Q: What does r2SCAN ΔSCF on r2SCAN+rVV10 geometries give for a surface Zn atom (bonded to 3 F and O, and to Cl of the adsorbate; 1.3 Å below the adsorbate-free surface's top heavy atom) beside reacted TaCl5 (split into Cl4Ta (on F, O and Zn) and Cl (on Zn)) on fluorinated wurtzite ZnO(10-10), with 11.9 F per nm² (coverage 0.75 per nm²) (remark: its lab check passed, but had no case like this; the surface is metastable, as it has a lower form; its calibration, in a metal, may not carry over; other products may be lower)?
A: The Zn 2p3/2 BE (vs. E_vac of the adsorbate-free surface, one-point calibration to experiment) is 1028.53 eV.